AsIn2Sb (P1), Sn incorporated on the Sb sublattice (site 1 of 2), 1 in 8 / LDA (remark: doubtful: it includes the strain energy of another functional's geometry) / substitution energy 0.81 eV
Cd4Mg2S3Se3 (P2/m), Cl incorporated on the Se sublattice (next to 2 Cd and 4 Mg), 1 in 6 / r2SCAN / substitution energy -0.16 eV